Formula & Space group & Case & Method & Remark & Result \\
\hline
diamond cubic Si & - & Si interstitial neighboring Bi on a lattice site (Si$_\text{i}$–Bi$_\text{Si}$), charge 0, Cs symmetry, atom: the defect's Si, with 4 Si and 1 Bi as neighbours & PBEsol at r²SCAN's lattice & further local modes may be missing & highest single-atom vibrational wavenumber in a 64-site cell with one k-point and all other atoms frozen 353 1/cm \\
α-quartz SiO2 & P3221 & interstitial F, charge -1, C1 symmetry, atom: the defect's F, with 1 Si as neighbours & HSE06 at r²SCAN's lattice & - & highest local vibrational mode (LVM) frequency with only this atom allowed to move 543 1/cm \\
m-HfO$_2$ & - & F incorporated on the O sublattice (F$_\text{O}$), charge -1, at a 3-fold site of O, C1 symmetry, atom: the defect's F, with 3 Hf and 2 O as neighbours & HSE06 at r²SCAN's lattice & - & highest local vibrational mode (LVM) frequency with only this atom allowed to move 430 1/cm \\
beta-Si$_3$N$_4$ & - & Si interstitial (Si$_\text{i}$), charge -2, Cs symmetry, atom: the defect's Si, with 2 N and 4 Si as neighbours & r2SCAN & - & highest local vibrational mode (LVM) frequency with only this atom allowed to move 424 1/cm; middle principal Einstein frequency of the atom with the rest of the lattice held fixed 298 1/cm; lowest principal Einstein frequency of the atom with the rest of the lattice held fixed 265 1/cm \\
h-BN & P63/mmc & N on B's site next to interstitial H, at the measured lattice, charge +1, C3v symmetry, atom: the defect's N, with 1 H and 3 N as neighbours & r2SCAN & - & highest local vibrational mode (LVM) frequency with only this atom allowed to move 1083 1/cm; middle principal Einstein frequency of the atom with the rest of the lattice held fixed 874 1/cm; lowest principal Einstein frequency of the atom with the rest of the lattice held fixed 871 1/cm \\
4H-SiC & - & interstitial N neighboring interstitial H (N$_\text{i}$–H$_\text{i}$), 4H polytype, charge +1, Cs symmetry, atom: the defect's N, with 1 C and 2 Si as neighbours & r2SCAN & - & highest local vibrational mode (LVM) frequency with only this atom allowed to move 1070 1/cm; middle principal Einstein frequency of the atom with the rest of the lattice held fixed 827 1/cm; lowest principal Einstein frequency of the atom with the rest of the lattice held fixed 356 1/cm \\